Q: What does HSE06 hybrid DFT give for LaCoSiP (space group P4/nmm) (remark: without LO-TO splitting)?
A: The top zone-centre optical mode is 469 cm^-1.

Task: estimate the SevenNet-l3i5 (machine-learned potential) result for CaCoZn3 (space group Pm-3m, #221) (remark: without LO-TO splitting).
Answer: top zone-centre optical mode 346 cm^-1

Q: What does DFT-LDA give for ordered Hf0.5Zr0.5 (space group P-6m2, #187) (under biaxial strain of +3% in the (0001) plane) (remark: without LO-TO splitting)?
A: The top zone-centre optical mode is 153 cm^-1.

Task: estimate the PET-MAD-S 1.6 (machine-learned potential) result for Au2Ga2Se3S (space group Fmm2, #42) (remark: without LO-TO splitting).
Answer: top zone-centre optical mode 395 cm^-1

Q: What does HISS give for Zn2HfSiO6 (space group R3, #146) (remark: without LO-TO splitting)?
A: The top zone-centre optical mode is 841 cm^-1.

Task: estimate the r2SCAN meta-GGA result for rock-salt YS (space group Fm-3m) (remark: without LO-TO splitting).
Answer: top zone-centre optical mode 291 cm^-1

Q: What does MACE-MPA-0 (machine-learned potential) give for CoIr2Ge4 (space group C2/m, #12) (remark: without LO-TO splitting)?
A: The top zone-centre optical mode is 245 cm^-1.

Q: What does SevenNet-l3i5 (machine-learned potential) give for ScAl6BSb8 (space group P3m1) (remark: without LO-TO splitting)?
A: The top zone-centre optical mode is 474 cm^-1.

Task: estimate the PET-MAD-S 1.6 (machine-learned potential) result for TiPt2Al (space group P4/mmm, #123) (under biaxial strain of -3% in the (001) plane) (remark: without LO-TO splitting).
Answer: top zone-centre optical mode 349 cm^-1

Q: What does SevenNet-0 (machine-learned potential) give for Ba2SrZr2TiO9 (space group P-3m1, #164) (remark: without LO-TO splitting)?
A: The top zone-centre optical mode is 783 cm^-1.

Q: What does PET-OMat-S (machine-learned potential) give for UCo4Pb (space group F-43m, #216) (remark: without LO-TO splitting)?
A: The top zone-centre optical mode is 290 cm^-1.

Task: estimate the MACE-MPA-0 (machine-learned potential) result for LuSb2O4Cl (space group P4/mmm) (remark: without LO-TO splitting).
Answer: top zone-centre optical mode 555 cm^-1

Task: estimate the SevenNet-l3i5 (machine-learned potential) result for BaAsF (space group Cmcm) (remark: doubtful: it relaxed to a cell whose proportions differ from the given one's by over 8%; without LO-TO splitting).
Answer: top zone-centre optical mode 228 cm^-1

Q: What does SevenNet-0 (machine-learned potential) give for Hf2InP (space group P63/mmc) (remark: without LO-TO splitting)?
A: The top zone-centre optical mode is 337 cm^-1.

Task: estimate the DFT (PBEsol) result for Ta8Ge (space group I4/mmm, #139) (remark: without LO-TO splitting).
Answer: top zone-centre optical mode 193 cm^-1

Q: What does r2SCAN meta-GGA give for TlHgSbBr6 (space group P312) (remark: without LO-TO splitting)?
A: The top zone-centre optical mode is 153 cm^-1.

Q: What does MACE-MPA-0+D3(BJ) (machine-learned potential) give for Li3SbO4 (space group C2/m, #12) (remark: without LO-TO splitting)?
A: The top zone-centre optical mode is 679 cm^-1.

Task: estimate the MACE-MPA-0 (machine-learned potential) result for URh5Al2 (space group I4/mmm) (remark: without LO-TO splitting).
Answer: top zone-centre optical mode 329 cm^-1

Q: What does DFT (PBEsol) give for Li2BaCrO4 (space group I-42m, #121) (remark: without LO-TO splitting)?
A: The top zone-centre optical mode is 712 cm^-1.

Task: estimate the SOGGA result for Cr3As (space group Pm-3n, #223) (remark: without LO-TO splitting).
Answer: top zone-centre optical mode 330 cm^-1

Task: estimate the PET-MAD-S 1.6 (machine-learned potential) result for SrTaH7 (space group P2_1/m, #11) (remark: without LO-TO splitting).
Answer: top zone-centre optical mode 1796 cm^-1

Task: estimate the PET-MAD-S 1.6 (machine-learned potential) result for LaLi3Al2 (space group P6/mmm, #191) (remark: without LO-TO splitting).
Answer: top zone-centre optical mode 449 cm^-1

Q: What does rVV10 give for C16H30Si2 (space group P-1, #2) (at a pressure of 1 GPa) (remark: without LO-TO splitting)?
A: The top zone-centre optical mode is 3057 cm^-1.

Q: What does PET-OMAD-S+D3(BJ) (machine-learned potential) give for C5H4N2O2 (space group P2_1/m, #11) (at a pressure of 1 GPa) (remark: without LO-TO splitting)?
A: The top zone-centre optical mode is 3170 cm^-1.

Q: What does DFT-LDA give for K2MgCl2I2 (space group I4/mmm, #139) (remark: without LO-TO splitting)?
A: The top zone-centre optical mode is 304 cm^-1.

Task: estimate the PET-MAD-S 1.6 (machine-learned potential) result for Zr2Au4Cd3 (space group C2/m) (remark: without LO-TO splitting).
Answer: top zone-centre optical mode 159 cm^-1

Task: estimate the MACE-MPA-0 (machine-learned potential) result for Sc3Au2Ag (space group P4/mmm, #123) (remark: without LO-TO splitting).
Answer: top zone-centre optical mode 179 cm^-1

Q: What does MACE-MPA-0 (machine-learned potential) give for MoRu3Co2 (space group P-6m2) (remark: without LO-TO splitting)?
A: The top zone-centre optical mode is 216 cm^-1.

Task: estimate the PET-OMat-S (machine-learned potential) result for Li2MgBeN2 (space group R3m, #160) (remark: without LO-TO splitting).
Answer: top zone-centre optical mode 740 cm^-1

Task: estimate the PET-OMat-S (machine-learned potential) result for LuV4Cu3O12 (space group Im-3, #204) (remark: without LO-TO splitting).
Answer: top zone-centre optical mode 610 cm^-1

Q: What does PET-MAD-S 1.6 (machine-learned potential) give for Mg2HfZrSb4 (space group P2/m) (remark: without LO-TO splitting)?
A: The top zone-centre optical mode is 200 cm^-1.

Q: What does PET-OMat-S (machine-learned potential) give for Sc3CoPb3Ge2 (space group P-62m, #189) (remark: without LO-TO splitting)?
A: The top zone-centre optical mode is 204 cm^-1.